Calculated properties

BaAu2SnSb (space group I-4m2, tetragonal), neutral Sb vacancy (V_{Sb}), 25-atom supercell, referenced to the pure elements; HSE06 (remark: doubtful: it includes the strain energy of another functional's geometry); energy of formation: 1.0 eV
Cd7ZnSeTe7 (space group R3m, rhombohedral), neutral Te vacancy (V_{Te}) (site 6 of 7), 48-atom supercell, referenced to the pure elements; r2SCAN+SOC (remark: doubtful: it includes the strain energy of another functional's geometry); energy of formation: 2.8 eV
Hf2Zr5C3N4 (space group Cm, monoclinic), neutral N vacancy (V_{N}) (site 4 of 4), 42-atom supercell, referenced to the pure elements; r2SCAN+SOC (remark: doubtful: it includes the strain energy of another functional's geometry); energy of formation: 3.3 eV
Zr2RhNiCu2In2 (space group P-4m2), neutral Ni-on-Cu antisite (site 1 of 2), 32-atom cell, from the pure elements; PBEsol; energy of formation: -0.4 eV
La3ScO (space group Pm-3m), neutral H interstitial, 35-atom cell, from the pure elements; r²SCAN; energy of formation: -0.7 eV
TiCuAl (space group I4mm, tetragonal), neutral Ti vacancy (V_{Ti}), 27-atom supercell, referenced to the pure elements; LDA (remark: doubtful: it includes the strain energy of another functional's geometry); energy of formation: 2.6 eV
ZnGaAlSe3Te (space group P1, triclinic), neutral Se vacancy (V_{Se}) (site 1 of 3), 35-atom supercell, referenced to the pure elements; r2SCAN+D4+SOC (remark: doubtful: it includes the strain energy of another functional's geometry); energy of formation: 3.2 eV
HfIrGe (space group P6_3mc, hexagonal), neutral Ir vacancy (V_{Ir}), 36-atom supercell, referenced to the pure elements; r2SCAN+SOC (remark: doubtful: it includes the strain energy of another functional's geometry); energy of formation: 1.9 eV